First-principles data

Task: estimate the DFT-PBE result for HfSi₃C₄ (space group P3m1, no. 156).
Answer: lattice parameter along the a axis 3.211 Å, unit-cell parameter c 10.66 Å, ρ 5.422 g/cm^3, average nearest-neighbor distance 1.929 Å, minimum first-shell coordination distance d_min of C 1.862 Å and longest C bond length in the first coordination shell 2.076 Å